GaAl3PSb3 [Cm] by DFT (PBEsol) → bulk modulus K 59 GPa
monoclinic Ge4 S2 Se1 Te1 [Pm], Ge_Se (q = 0), pure-element reservoirs, 32-atom supercell by rVV10 → E_form 2.1 eV
rhombohedral Au1 In1 Te2 [R3m] by PET-OMAD-S (machine-learned potential) → lowest q = 0 optical phonon frequency ν_opt (minus sign if imaginary) 21.92 cm^-1
orthorhombic Mo1 Re1 S4 [Pmma], 2D sheet, 1 layer thick by r2SCAN meta-GGA (remark: doubtful: it includes the strain energy of another functional's geometry) → ΔE_f -0.7 eV per atom